transition-state theory on r2SCAN+rVV10 predicts that tetrakis(dimethylamido)hafnium adsorbed on a full inhibitor layer of butanoic acid (bound by nPrCOOH + NH2* → C4H7O2* + NH3; 4.3 per nm²), less one molecule per cell, on amorphous Si3N4 with 4.3×10¹⁴ cm⁻² NH2 and 4.3×10¹⁴ cm⁻² NH (A = 1.16 nm², P = 10 Pa) (remark: not checked against measurements; one patch of a glass that a learned potential made; the slab has a lower form; with estimated vibrations) has a log10 of the equilibrium fractional coverage by the intact molecule at 250 °C, ignoring reactions of -8.6. transition-state theory on ωB97M-V//r2SCAN+rVV10 gives H2 adsorbed on methylated a-SiO2 (SiOCH model, 2.8 Si-CH3/nm², 1.4 OH/nm²) after the reaction O-H* + WF6 → O-WF5* + HF (A = 1.45 nm², P = 10 Pa) (remark: not checked against measurements; one patch of a glass that a learned potential made; the slab may have a lower form) a log10 of the equilibrium fractional coverage by the intact molecule at 250 °C, ignoring reactions of -7.1.